Computed values

Compound	Space group	System	Theory	Remark	Result
reaction Al(C2H5)3Cl* + Ti(N(CH3)2)2Cl* → Ti(N(CH3)2)2(C2H5)Cl* + Al(C2H5)2Cl* on Al-terminated γ-TiAl(110)	-	-	r2SCAN+rVV10//rev-vdW-DF2	the same calculation in rev-vdW-DF2 missed its lab check; DFT didn't follow the whole path; the slab's lower magnetic state isn't used	reaction barrier referenced to the separately adsorbed reactants 1.24 eV
substitutional La on the Mo site in freestanding 2H-MoS2 monolayer	-	-	dielectric-dependent range-separated hybrid r2SCAN	such values missed their lab check	(+/0) charge transition level above the VBM 0.37 eV; (+/0) charge transition level below the CBM 2.38 eV; ε(+1/0) vs. vacuum -6.29 eV; (0/-) charge transition level above the VBM 1.40 eV; (0/-) charge transition level below the CBM 1.36 eV; ε(0/-1) vs. vacuum -5.26 eV
rhombohedral Sr3Ag2	#148	after r2SCAN structural relaxation	PBEsol + Boltzmann transport with a constant mean free path	not checked against measurements	orbital contribution to the transverse MR ratio (3-axis avg., B·λ = 100 T·nm) 6.6 %; orbital contribution to the transverse MR ratio (3-axis avg., B·λ = 1000 T·nm) 110 %; longitudinal orbital magnetoresistance Δρ/ρ at Bℓ = 100 T nm, averaged over three axes 3.9 %; longitudinal orbital magnetoresistance Δρ/ρ at Bℓ = 1000 T nm, averaged over three axes 48 %
amorphous InGaZnO4 of low density (4.75 g/cm³)	-	O atom (neighbours Ga at 1.86 Å (which has 4 O), Zn at 1.99 Å (4 O), In at 2.13 Å (5 O); 1.7 Å from the defect) at an O vacancy (charge +2; the missing O was bonded to 1 In, 1 Ga and 1 Zn; nearest metals Zn at 2.0 Å, In at 2.3 Å, Ga at 2.9 Å, Zn at 3.2 Å and Ga at 3.3 Å)	HSE06 ΔSCF on r2SCAN geometries	not checked against measurements; a learned potential made the glass; without the cell's charged background, about 0.2 eV higher per unit of positive charge	O 1s core-level shift (CLS) from the mean O binding energy in the pristine film 0.50 eV
Ir(hfac)(CO)2 adsorbed on Ir(211)	-	hfac: hexafluoroacetylacetonate	r2SCAN+rVV10//rev-vdW-DF2	the same calculation in rev-vdW-DF2 missed its lab check on binding energies; some starts fell apart, so it may be short-lived	Gibbs adsorption energy within the harmonic approximation at 200 °C and 10 Pa -3.63 eV; Gibbs adsorption energy within the harmonic approximation at 300 °C and 10 Pa -3.34 eV; Gibbs adsorption energy within the harmonic approximation at 400 °C and 10 Pa -3.05 eV
an isolated pair of neutral Li and Au atoms	-	lowest electronic state found, spin-unrestricted	scalar-relativistic r2SCAN	-	net number of unpaired spins at a separation of 1.5 Å 0.00; net number of unpaired spins at a separation of 1.6 Å 0.00; net number of unpaired spins at a separation of 1.8 Å 0.00
wurtzite GaN	P63mc	N on Ga's site, charge +1, spin 1/2, about C3v symmetry, nucleus: Ga with 4 N at 1.87 to 1.96 Å, 3.51 Å from the atom with the most spin, mean of 3 alike	hybrid DFT (HSE06)	the isotropic part lacks core polarization	principal value of A(⁶⁹Ga) closest to zero -27.1 MHz; gallium-69 hyperfine parameter along the principal axis of second-strongest coupling -27.6 MHz; principal value of A(⁶⁹Ga) with the greatest magnitude -29.7 MHz
clean NiO(100)	-	reaction Ni* + BCl3(g) → [1 B in Ni's place, with 1 Cl adsorbed]* + NiCl2(g) at a top Ni atom (originally bonded to 5 O), 1.38 nm² slab cell	RPBE//r2SCAN+rVV10	not checked against measurements	energy change of the conversion reaction -0.34 eV
methylated amorphous SiO2 (a model of SiOCH), with 2.8 Si-CH3 and 1.4 OH per nm²	-	trimethoxy(phenyl)silane adsorbed, 1.45 nm² cell	ωB97M-V//r2SCAN+rVV10	not checked against measurements; one patch of a glass that a learned potential made; the slab may have a lower form	adsorption energy for molecular (undissociated) adsorption, negative if favourable -1.22 eV
*CCCCC → *CCC + *C2 on the Si-terminated (111) facet of NiSi2	-	-	harmonic transition-state theory on rev-vdW-DF2	this method missed its lab check on barriers; the surface itself rearranges	log10 of the forward rate constant in s⁻¹ at 200 °C 1.0; log10 of the forward rate constant in s⁻¹ at 300 °C 2.9; log10 of the forward rate constant in s⁻¹ at 400 °C 4.3; log10 of the reverse rate constant in s⁻¹ at 300 °C, per site at unit coverages 7.8
one In atom on free-standing monolayer h-BN with a Stone-Wales defect	-	where it lands from above	r2SCAN+rVV10	the atom heals the defect	Bader charge of In 0.06 e; Hirshfeld spin moment of In 0.81 Bohr magnetons; total magnetic moment 1 Bohr magnetons; minimum In–N distance 2.98 angstrom; minimum In–B distance 3.27 angstrom
monoclinic HfO2 (P21/c)	-	on a (001) polar-phase template at +1% epitaxial strain, each phase in its own minimum-energy orientation	DFT (r2SCAN)	not checked against measurements	calculated energy band gap 4.61 eV
clean W(110) surface	-	Mo(CO)6 adsorbed on a full inhibitor layer of trimethylamine (bound by NMe3 → C3H8N* + ½ H2; 3.4 per nm²), 1.48 nm² supercell, gas pressure 10 Pa	transition-state theory on optB88-vdW//r2SCAN+rVV10	not checked against measurements; with estimated vibrations	base-10 logarithm of the equilibrium fractional coverage of the intact adsorbate at 250 °C, without reactions -7.8
clean Cu2O(111) surface	-	ordered monolayer of the thiol C6H5F9S (R-SH → RS* + H*, R = 1H,1H,2H,2H-perfluorohexyl, H* on a surface anion), 1.61 molecules per square nanometre, with 1 in the computational cell	rev-vdW-DF2	this kind of calculation missed its lab check; such tilts were far too large; a non-stoichiometric surface may be more stable; includes a rearrangement of the surface	tail-group tilt (from surface normal) 79 °
clean RuAl(110)	-	surface Ru atom (bonded to 6 Al and 4 Ru, and to Ti of the adsorbate; 0.1 Å below the adsorbate-free surface's top heavy atom) beside reacted TiCl4 (split into Cl3Ti (on Al and Ru) and Cl (on Al and Ru)), areal coverage of 1.00 per square nanometer	RPBE ΔSCF on r2SCAN+rVV10 geometries	its lab check passed, but had no case like this; other products may be lower	Ru 3d5/2 chemical shift referenced to the substrate's own Ru 3d5/2 line 0.45 eV
gas-phase dissociation Cu(acac)(CNMe) → Cu(CNMe) + acac	-	CNMe: methyl isocyanide, acac: acetylacetonato	ωB97M-V//ωB97X-D3(BJ)	not checked against measurements	ΔE_diss(0 K) 4.42 eV
zinc-blende GaAs	F-43m	interstitial N, charge -1, atom: As with 1 N at 1.84 Å and 3 Ga at 2.37 to 2.69 Å, 1.8 Å from the defect	DFT (r2SCAN)	-	QTAIM atomic charge of As in the ground state 0.00 e; Δq_Bader(As) relative to the pristine bulk 0.67 e
B-doped GaAs (F-43m, 6.25% of Ga sites substituted, 1.4×10²¹ cm⁻³)	-	neutral dopants on a regular lattice, r2SCAN cell of the dopant-free crystal, SOC off	LAK on r2SCAN geometries	not checked against measurements	dopant-induced VB edge shift (host-core reference) 0.002 eV; fraction of spectral weight preserved at the valence band edge 96 %; projection of the VBM state onto B 1.0 %; dopant-induced CB edge shift (host-core reference) -0.180 eV; conduction-band-edge spectral weight after doping 94 %; B contribution to the conduction band minimum 4.4 %
HCN on Co(0001)	-	-	optB88-vdW//rev-vdW-DF2	the same calculation in rev-vdW-DF2 missed its lab check	adsorption energy ΔE_ads (exothermic negative) -1.76 eV; formation energy E_f with respect to gaseous CH4, NH3 and H2 1.34 eV
the reaction TiCl3* → TiCl2* + Cl* on N/Ti-terminated TiN(100)	-	-	r2SCAN+rVV10//rev-vdW-DF2	the same calculation in rev-vdW-DF2 missed its lab check	forward barrier Ea,fwd, referenced to the adsorbed reactant 0.97 eV
reaction CH2C* → CH2* + C* on Sc/Si-terminated ScSi(010) (axes c < a < b)	-	-	r2SCAN+rVV10//rev-vdW-DF2	not checked against measurements; the program warned about an electronic state	ΔE_rxn (species adsorbed separately) 0.97 eV
cleavage of adsorbed cyclo[CH(SiCl3)CHCHCHCH] into adsorbed cyclopentadienyl and adsorbed SiCl3 on the mixed Co/Si-terminated CoSi(100) surface	-	-	harmonic transition-state theory on rev-vdW-DF2	this method missed its lab check on barriers	log10 of the forward rate constant in s⁻¹ at 200 °C 0.5; log10 of the forward rate constant in s⁻¹ at 300 °C 2.7; log10 of the forward rate constant in s⁻¹ at 400 °C 4.2; log10 of the reverse rate constant in s⁻¹ at 300 °C, per site at unit coverages -5.8; log10 of the reaction probability per gas-surface collision at 300 °C -2.5
clean Mo(110) surface	-	N atom (bonded to N, and to 3 Mo of the surface; one of 2 alike) of intact adsorbed N2, areal coverage of 0.89 per square nanometer	PBEsol ΔSCF on r2SCAN+rVV10 geometries	-	N 1s XPS peak position on a Fermi-referenced binding-energy scale calibrated with one measured line 398.63 eV
tetragonal NbAs	#109	[1-10](001) slip, interlayer distance across the slip plane: 1.97 Å	LDA on r2SCAN geometries	not checked against measurements	unstable stacking energy, atoms relaxed laterally as well as along the fault normal 1570 mJ/m²